Calculated properties

| Crystal | Symmetry | Theory | Remark | ΔH_mix relative to WO3 (P6/mmm) and WS3 (P6/mmm) [meV per atom] |
|---|---|---|---|---|
| hexagonal WS2O | #191 | DFT (r2SCAN) | doubtful: the cell and its end members may not have kept one structure | -9.336 |